Calculated properties

[HSE06-D3(BJ)//r²SCAN+rVV10] amorphous Si2N2O with 1.7 NH2, 3.4 OH and 3.4 NH per nm², etch step (*NH)2(*O)Si(OH) + HF(g) → (*NH)2SiF(OH) + *OH (HF breaking the Si-O back bond), at the Si that starts bonded to O at 1.62, O at 1.66, N at 1.70 and N at 1.73 Å, whose 1.66 Å bond breaks, 1.18 nm² cell (remark: not checked against measurements; its edge-sharing tetrahedra may be unusually reactive; one patch of a glass that a learned potential made; one site of one small amorphous model; the product has a lower form; the surface is metastable, as it has a lower form): reaction energy ΔEr (product relative to isolated reactants) = -0.41 eV
[RPBE//rev-vdW-DF2] the reaction SiCl2* → SiCl* + Cl* on Co/Si-terminated CoSi(100) precovered with 10.2 O per nm², 1.17 nm² cell (remark: not checked against measurements; the surface itself rearranges; the layer rearranges into a lower form than its reference; an adsorbed state may be short-lived; may include a further rebuilding of the surface): reaction energy for separately adsorbed reactants and products = -0.26 eV
[RPBE//r²SCAN+rVV10] Si(100)-(2×1) surface with every surface dimer terminated by one Cl per atom, etch step (*Si)SiCl3 + F(g) → *Si• + SiCl3F(g) (F• breaking the last Si-Si back bond; once the site has reacted with 2 Cl2), 1.18 nm² supercell (remark: not checked against measurements; includes the strain of a crowded layer): ΔE_rxn (separated reactants → separated products) = -7.89 eV, energy of the adsorbed products relative to the separated reactants, before desorption = -7.70 eV, energy of the desorbed gaseous product relative to its adsorbed state = -0.19 eV
[PBE0-D3(BJ) on r²SCAN+rVV10 geometries] vitreous In2O3, reaction In-O + H2S → In-SH + H-O of one molecule with one In-O bond, single 2.36 Å bond chosen for low ETS, 6 O around the attacked In and 4 In around the leaving O, whose other bonds make 93°, 93° and 134° with this one (remark: the same calculation in r2SCAN+rVV10 missed its lab check on reaction energies; a learned potential made the glass; other bonds change too; the search is unsure in glasses with a metal; the molecule falls apart with no barrier): reaction energy relative to the gas-phase molecule and the pristine glass (negative = exothermic) = 1.29 eV
[rev-vdW-DF2] N(CH3)2 detachment step on Al–Ru-terminated RuAl(110) (AlCp(N(CH3)2)2* → AlCp(N(CH3)2)* + N(CH3)2*) (remark: this method puts whole depositions too far uphill; an adsorbate's ring lies on the surface, and has nearly left its metal): reaction energy for separately adsorbed reactants and products = 0.55 eV
[RPBE//rev-vdW-DF2] the reaction ZrHF3* → ZrF3* + H* on Al-terminated D023-ZrAl3(110) (remark: this method puts whole depositions too far uphill): reaction energy for separately adsorbed reactants and products = 0.36 eV
[rev-vdW-DF2] Si2H6(a) → SiH3SiH2(a) + H(a) on the Ru(10-15) surface with a preadsorbed silicon density of 5.9 atoms/nm², supercell area of 1.35 nm² (remark: not checked against measurements; an adsorbate has partly split; an adsorbed state may be short-lived; it may split as it lands): reaction energy for separately adsorbed reactants and products = -1.07 eV
[RPBE//rev-vdW-DF2] reaction Cu(Cp)* → Cu* + (Cp)* on Al/Cu-terminated η2-CuAl(001) (axes b < c < a) (remark: this method puts whole depositions too far uphill): reaction energy for separately adsorbed reactants and products = 0.24 eV
[r²SCAN+rVV10//rev-vdW-DF2] the reaction SiI2N(C(CH3)(NCH(CH3)2))(CH(CH3)2)* → SiIN(C(CH3)(NCH(CH3)2))(CH(CH3)2)* + I* on Co/Si-terminated CoSi2(110) (remark: not checked against measurements): reaction energy for separately adsorbed reactants and products = -0.44 eV
[HSE06-D3(BJ)//r²SCAN+rVV10] otherwise bare Si(001)-2×1 with one C atom in the nearest like top site that isn't bonded to the site, reaction SiH2Cl* → SiH2* + Cl* (decomposition of an adsorbed fragment; the group's Cl moves to a surface Si atom that is three or more bonds from its site, and its Si atom bonds to a surface Si atom that is two bonds from its site) at the two atoms of one dimer (Si-SiH2Cl and Si-Cl), 2.36 nm² supercell (remark: not checked against measurements; a state with two lone dangling bonds may have a lower, spin-polarized form; the reference surface relaxed to a lower form): reaction energy ΔE = -0.41 eV
[PBE0-D3(BJ) on r²SCAN+rVV10 geometries] amorphous Al3O3N, reaction Al-N + H2 → Al-H + H-N of one molecule with one Al-N bond, at one 1.92 Å bond picked for a low transition state, with the attacked Al bonded to 1 O and 3 N, and the leaving N to 4 Al at angles of 101°, 106° and 133° to the bond (remark: the same calculation in r2SCAN+rVV10 missed its lab check on reaction energies; a learned potential made the glass; other bonds change too; the search is unsure in glasses with a metal): reaction energy relative to the gas-phase molecule and the pristine glass (negative = exothermic) = 0.30 eV
[rev-vdW-DF2 on r²SCAN+rVV10 geometries] vitreous HfSiO4, reaction Si-O + NH3 → Si-NH2 + H-O of one molecule with one Si-O bond, at one 1.59 Å bond chosen for a low-energy saddle point, where the Si under attack has 4 O neighbours and the leaving O has 1 Si and 1 Hf, its other bond lying at 117° to this one (remark: the same calculation in r2SCAN+rVV10 missed its lab check on reaction energies; a learned potential made the glass; other bonds change too; the search is unsure in glasses with a metal; the attacked bond doesn't fully break): reaction energy relative to the gas-phase molecule and the pristine glass (negative = exothermic) = -0.17 eV
[RPBE//rev-vdW-DF2] NH3* + O* → NH2* + OH* at the Si-terminated (021) facet of ZrSi2, Miller indices referred to axes c < a < b (remark: not checked against measurements): reaction energy for separately adsorbed reactants and products = -0.45 eV
[rev-vdW-DF2//r²SCAN+rVV10] wurtzite-phase ZnO(0001) ALD starting surface with 5.6 bridging hydroxyls (OH) per nm², reaction O-H* + Hf(NMe2)4 → O-Hf(NMe2)3* + HNMe2 (first ligand exchange), 1.08 nm² supercell (remark: not checked against measurements; the polar slab has an unscreened field): overall reaction energy at the best site found, separated reactants to separated products = -2.68 eV
[rev-vdW-DF2] cyclo[C(CH)CCCHCH(O)](ads) + O(ads) → cyclo[C(CH)CCCCH(O)](ads) + OH(ads) on Ir(100) (remark: not checked against measurements): reaction energy for separately adsorbed reactants and products = 0.37 eV
[rev-vdW-DF2 on r²SCAN+rVV10 geometries] a-SiC:H (42 at.% H, Si40C44H60), reaction Si-CH3 + CH3OH → Si-OCH3 + CH4 of one molecule with one Si-CH3 bond, at a representative 1.86 Å Si–C bond, with the attacked Si coordinated by 4 C, and the leaving C by 3 H and 1 Si at 107°, 113° and 114° to that bond (remark: the same calculation in r2SCAN+rVV10 missed its lab check on reaction energies; the glass is a bond-switching model): reaction energy (relative to the gas-phase molecule and pristine glass, by-product in the gas phase, negative if exothermic) = -1.18 eV
[optB88-vdW//rev-vdW-DF2] the reaction Al(C2H5)2Cl* → Al(C2H5)2* + Cl* on Al-terminated Ni2Al3(10-11) (remark: this method puts whole depositions too far uphill): reaction energy for separately adsorbed reactants and products = -0.05 eV
[RPBE//rev-vdW-DF2] reaction HfCp2* → Hf(Cp)* + (Cp)* on Si-terminated HfSi(210) (axes b < c < a) (remark: this method puts whole depositions too far uphill): reaction energy for separately adsorbed reactants and products = -0.43 eV
[optB88-vdW//rev-vdW-DF2] the reaction AlCl2I* → AlCl2* + I* on Al-terminated NiAl(100) (remark: this method puts whole depositions too far uphill): reaction energy for separately adsorbed reactants and products = -0.10 eV
[optB88-vdW//rev-vdW-DF2] decomposition of SiH3Cl* to SiH2Cl* + H* over silicon-terminated tetragonal MoSi2(112) with preadsorbed bromine (6.5 atoms/nm²), supercell area of 1.24 nm² (remark: not checked against measurements; the surface itself rearranges; the layer rearranges into a higher form than its reference, and a lower one may exist; the layer has a lower arrangement that the search missed): reaction energy for separately adsorbed reactants and products = 0.18 eV
[optB88-vdW//rev-vdW-DF2] cyclo[CCHCH2CH2CHCHCH2CH](ads) + O(ads) → cyclo[CCH2CH2CHCCHCH2CH](ads) + OH(ads) on Pt(111) (remark: not checked against measurements): reaction energy for separately adsorbed reactants and products = -0.18 eV
[rev-vdW-DF2] the reaction HfHCl2* → HfCl2* + H* on Hf/N-terminated HfN(100) (remark: this method puts whole depositions too far uphill): reaction energy for separately adsorbed reactants and products = 0.36 eV
[r²SCAN+rVV10//rev-vdW-DF2] Mo(NH3)(PF3)_ads → Mo(PF3)_ads + NH3_ads on Mo2N(001) (β phase, Mo/N surface termination) (remark: this method puts whole depositions too far uphill; the program warned about an electronic state): reaction energy for separately adsorbed reactants and products = -0.29 eV
[RPBE//r²SCAN+rVV10] (0001) LaF3, ligand transfer F* + MoO2Cl2 → Cl* + MoO2FCl, which hands Cl to a top La atom (originally bonded to 9 F), 1.33 nm² supercell (remark: not checked against measurements; other bonds change too): reaction energy from the most stable bound state found to the separated products = 0.04 eV
[r²SCAN+rVV10//rev-vdW-DF2] the reaction CH3OH* → CH3* + OH* on Rh(211) precovered with 1.7 acac per nm², 1.78 nm² cell, acac: acetylacetonate (remark: not checked against measurements; the slab's lower magnetic state isn't used): reaction energy for separately adsorbed reactants and products = -0.79 eV
[rev-vdW-DF2//r²SCAN+rVV10] hydroxylated α-Al2O3(0001), with 15.3 bridging OH per nm², reaction O-H* + (O)2GaEt* → (O)3Ga* + C2H6 (later ligand exchange; following O-H* + GaEt3 → O-GaEt2* + C2H6 and then O-H* + O-GaEt2* → (O)2GaEt* + C2H6; the grafted Ga is bonded to two O and one OH of the surface), 1.37 nm² cell (remark: not checked against measurements): reaction energy to the separated products = 0.45 eV, ΔE to the adsorbed products (before desorption) = 0.31 eV, energy change on desorption of the product molecule (adsorbed → gas) = 0.14 eV
[r²SCAN on r²SCAN+rVV10 geometries] vitreous MgSiO3, reaction Si-O + HCl → Si-Cl + H-O of one molecule with one Si-O bond, arithmetic mean across 3 typical bonds (remark: the same calculation in r2SCAN+rVV10 missed its lab check on reaction energies; a learned potential made the glass; the search is unsure in glasses with a metal; many such bonds gave no path): reaction energy relative to the gas-phase molecule and the pristine glass (negative = exothermic) = 1.46 eV
[r²SCAN on r²SCAN+rVV10 geometries] vitreous SnO2, reaction Sn-O + H2O → Sn-OH + H-O of one molecule with one Sn-O bond, for one representative 2.04 Å Sn–O bond, attacked Sn coordinated by 7 O, leaving O by 3 Sn, at 109° and 133° to the breaking bond (remark: the same calculation in r2SCAN+rVV10 missed its lab check on reaction energies; a learned potential made the glass; other bonds change too; the search is unsure in glasses with a metal): reaction energy relative to the gas-phase molecule and the pristine glass (negative = exothermic) = 1.24 eV
[RPBE//rev-vdW-DF2] loss of one Cl atom from adsorbed MoOCl4 to the Mo(110) surface, leaving MoOCl3* and Cl*, at a chlorine precoverage of 8.0 atoms per nm², supercell area of 1.12 nm² (remark: this method puts whole depositions too far uphill; the layer rearranges into a higher form than its reference, and a lower one may exist; an adsorbed state may be short-lived): reaction energy for separately adsorbed reactants and products = 0.72 eV
[optB88-vdW//rev-vdW-DF2] SiH2Cl2* → SiHCl2* + H* on Si-terminated PtSi(011) (b < a < c) with 5.1 F nm⁻² preadsorbed, supercell area of 1.58 nm² (remark: not checked against measurements): reaction energy for separately adsorbed reactants and products = 0.05 eV
[rev-vdW-DF2 on r²SCAN+rVV10 geometries] hydrogenated amorphous silicon, with 10% H (modelled as H12Si108), reaction Si-Si + HCl → Si-Cl + H-Si of one molecule with one Si-Si bond, at one 2.43 Å bond picked for a low product, with the attacked Si bonded to 4 Si, and the leaving Si to 4 Si at angles of 62°, 91° and 119° to the bond (remark: the same calculation in r2SCAN+rVV10 missed its lab check on reaction energies; a learned potential made the glass; some cells of the glass have a lower form; the molecule falls apart with no barrier): reaction energy relative to the gas-phase molecule and the pristine glass (negative = exothermic) = -1.64 eV
[HSE06-D3(BJ)//r²SCAN+rVV10] amorphous Ta2O5 surface with an OH density of 4.7 nm⁻², reaction O-Ti(NMe2)3* + H2O → O-Ti(NMe2)2(OH)* + HNMe2 (co-reactant's ligand exchange; following O-H* + Ti(NMe2)4 → O-Ti(NMe2)3* + HNMe2; the grafted Ti is bonded to two O and one OH of the surface), 1.27 nm² supercell (remark: not checked against measurements; one patch of a glass that a learned potential made; other bonds change too): ΔE_rxn from the separated reactants to the separated products = -0.42 eV, E(adsorbed products) − E(separated reactants), before desorption = -1.05 eV, energy needed to release the adsorbed product into the gas phase = 0.63 eV